Calculated properties

DFT (r2SCAN) run on cubic Cs2AgIrCl6(110) slab in Fm-3m, film 10.7 angstroms in thickness finished: theoretical lowest direct band-gap energy E_dir = 0.476 eV
DFT (PBEsol) run on trigonal NiSiP2 in P3m1 finished: mean atomic volume = 16.4 Å^3/atom
hybrid DFT (HSE06) run on CdZn3Te4 in Cm, (010) surface, 4.4 Å film finished: average nearest-neighbor distance ⟨d_NN⟩ = 2.604 angstrom, slab thickness d between the centres of the outermost atoms = 2.762 angstrom, separation of the closest pair of atoms = 2.576 angstrom
optB86b-vdW run on PdAu2Zn2 in R-3m, neutral Au vacancy, 35-atom cell, from the pure elements (remark: doubtful: it includes the strain energy of another functional's geometry) finished: E_form = 0.57 eV
DFT (r2SCAN) run on cubic Ba4SrSn3O12 in Im-3m, neutral H interstitial, simulation box of 40 atoms finished: largest displacement of a host atom = 0.330 angstrom
hybrid DFT (HSE06) run on MgBe2P2 in P-3m1, (11-20) surface, 10.9 Å film finished: specific surface energy = 0.93 J m-2
DFT (r2SCAN) run on RhCu8 in I4/mmm, (110) surface, 5.4 Å film finished: near-Fermi-level density of states (DOS, window half-width ≈ 0.2 eV) = 0.410 states/eV per atom
DFT (r2SCAN) run on orthorhombic MnFe3Co(110) slab in Imm2, film 4.0 angstroms in thickness finished: near-Fermi-level density of states (DOS, window half-width ≈ 0.2 eV) = 0.869 states/eV per atom, spin polarization near the Fermi level = -66.90 %, maximum local spin moment = 3.554 Bohr magnetons
DFT (r2SCAN) run on trigonal CaMn2As2 in P-3m1, P on the As site, 1 out of 12 finished: net spin magnetic moment per cell = 0.000 Bohr magnetons, maximum local spin moment = 4.176 Bohr magnetons
rMS-RPBEl run on monoclinic Cu2GeSTe2 in Cm finished: near-Fermi-level density of states (DOS, window half-width ≈ 0.4 eV) = 0.295 states/eV per atom
DFT (r2SCAN) run on Ca2Rh4InSb3 in C222, Bi substituting for Sb (4-fold site), 1 in 9 finished: ΔE_sub = 0.84 eV
DFT (LDA) run on triclinic Pb2Sn2S3Te(100) slab in P-1, film 20.7 angstroms in thickness (remark: doubtful: the cells may differ in a second way, such as a distortion that only some of them made, so their differences needn't come from the stated change) finished: ionization potential (IP) = 4.71 eV
DFT (PBEsol) run on tetragonal BaIr2GaSn(100) slab in P4/nmm, film 8.9 angstroms in thickness finished: specific surface energy = 1.05 J m-2
DFT (PBEsol) run on triclinic Ge8Ru2AsP7 in P1, dopants far apart finished: theoretical largest eigenvalue gap in the neighborhood of the Fermi level = 0.930 eV, theoretical occupied-unoccupied gap = 0.930 eV
mBEEF run on Heusler VNi2Ga (remark: doubtful: it includes the strain energy of another functional's geometry) finished: formation enthalpy = -0.39 eV per atom
rVV10 run on HfV2SnS8 in Pm, sheet, 2 layers finished: energy of cleavage = 0.43 J m-2